RuAl5 [No. 140] was studied in HSE06, where its mean density of states in a window of roughly ±0.4 eV centred on EF equals 0.360 states/eV per atom.

Hg at the Al position in Ta2AuAl [No. 123] (1 out of 8) was studied in r2SCAN-L, where its mean density of states in a window of roughly ±0.4 eV centred on EF equals 0.566 states/eV per atom.

Within r2SCAN, a neutral Cu interstitial defect in magnesium oxalate (MgC2O4) [No. 14] (relative to the pure elements, supercell of 28 atoms) (remark: doubtful) is found to have an energy of formation of 3.55 eV.

A (001)-oriented surface of magnesium sulfide (MgS) [No. 136] (slab thickness = 10.2 Å) was studied in PBEsol, where its ionization potential (IP) equals 6.13 eV.

A (001)-oriented surface of MgMnF4 [No. 15] (slab thickness = 7.3 Å) was studied in HISS, where its ionization potential (IP) equals 8.66 eV.

Within vdW-DF-C09, the (10-10) surface of La6IrCo [R-3] (5.9 Å film) is found to have a mean density of states in a window of roughly ±0.2 eV centred on EF of 1.105 states/eV per atom.

Within PBEsol, a (100)-oriented surface of ordered Sn0.25Ge0.75 [No. 10] (H-terminated 20.5 Å slab) is found to have a mean density of states in a window of roughly ±0.2 eV centred on EF of 0.031 states/eV per atom.

La6Sn3N2 [No. 139] was studied in HSE06, where its calculated VBM–CBM gap equals 0.00 eV.

Within optB88-vdW, Ni3Ti-type TiPt3 (remark: doubtful: it includes the strain energy of another functional's geometry) is found to have a ΔEf of -0.86 eV per atom.

CaMgGa2 [No. 225] was studied in PBEsol, where its lowest ω_opt(Γ) (< 0 if imaginary) equals 98.99 cm⁻¹.

Ir at the Si position in beta-molybdenum disilicide [No. 180] (1 out of 18) was studied in PBEsol, where its substitution energy equals 1.59 eV.

Pt at the Al position in B2 PdAl (1 out of 16) was studied in r2SCAN, where its cell length a equals 3.056 angstrom, its avg. dopant–NN distance (8 neighbors) equals 2.804 angstrom and its ΔV_atom/V_atom equals 0.417 %.

Within HSE06+D3(BJ), Br substituting for Te (site 1 of 4) in In8Te4Se3S [P3m1] (1 in 12) is found to have a calculated largest energy gap near the Fermi level of 0.595 eV and a calculated energy gap between occupied and unoccupied states of 0.000 eV.

V8Ni [No. 139] was studied in HSE06, where its mean density of states in a window of roughly ±0.4 eV centred on EF equals 0.794 states/eV per atom.

Within r2SCAN, a (10-11)-oriented surface of Mo2Al [No. 164] (slab thickness = 8.8 Å) is found to have a work function φ of 3.90 eV.

Zr substituting for Ti in Ti3Ir2Sn3 [P-62m] (1 in 9) was studied in SCAN+rVV10, where its mean density of states in a window of roughly ±0.4 eV centred on EF equals 0.666 states/eV per atom.